compound & space group & case & theory & remark & result \\
\hline
Ti$_{19}$Ge$_{2}$S$_{36}$ & P$\bar{3}$m1 & - & r2SCAN & - & share of the equilibrium shape on its main form of face 74 %; flatness of the equilibrium shape 6.65; elongation of the equilibrium shape 1; formation energy of a 5 nm particle -1.412 eV per atom \\
NaTaTe$_{2}$ & P6$_{3}$/mmc & (10$\bar{1}$3) slab & r2SCAN & may be polar & surface energy 0.4 J/m² \\
AcAl3 & P63/mmc & - & r2SCAN & - & magnetic moment 0.0 μB per atom \\
Si$_{2}$(CN$_{2}$)N$_{2}$ & Aea2 & - & HSEsol & - & computed band gap 5.7 eV \\
BeGa$_{2}$SiN$_{4}$ & Pna2$_{1}$ & (110) slab & r2SCAN & - & surface energy 1.8 J/m² \\
LiSr2AgSe2F2 & P-4m2 & - & HSE06 & - & volume 20 Å³ per atom \\
LaAu2Be2 & I4/mmm & - & a learned potential, on a structure that the potential relaxed and DFT didn't & - & volume by a learned potential, on a structure that it relaxed and DFT didn't 17.44 Å³ per atom; formation energy by a learned potential, on a structure that it relaxed and DFT didn't -0.419 eV per atom; energy above rivals by a learned potential, on a structure that it relaxed and DFT didn't 61 meV per atom \\
Pd7Se4 & P21212 & - & HSE06 & - & formation energy -0.4 eV per atom \\
NaSnP & P63mc & - & r²SCAN+rVV10 & - & density 3.81 g/cm³; energy above competing phases -40 meV/atom; cohesive energy 3.11 eV/atom \\
Mg$_{4}$HfSn$_{4}$GeF$_{30}$ & P1 & - & r2SCAN & - & volume 14 Å³ per atom \\
Mg$_{4}$AgP$_{3}$ & Imm2 & (031) slab & r2SCAN & - & surface energy 0.7 J/m² \\
LiNbSeS & R3m & - & r²SCAN+rVV10 & - & volume 17 Å³ per atom \\
ThV$_{53}$ & Pm$\bar{3}$m & - & PBEsol & - & shear modulus 38 GPa; Young's modulus 106 GPa \\
Fe5GaB2 & I4/mcm & - & r2SCAN & - & density 7.49 g/cm³; energy above competing phases 56 meV/atom; cohesive energy 4.97 eV/atom; states at Fermi level 0.45 per eV per atom \\
Cd$_{2}$AuAlS$_{4}$ & I$\bar{4}$2m & - & r2SCAN & - & volume 23 Å³ per atom \\
SrDy$_{3}$Si$_{4}$ & P2$_{1}$/m & - & r²SCAN+rVV10 & - & shear modulus 59 GPa; Young's modulus 142 GPa \\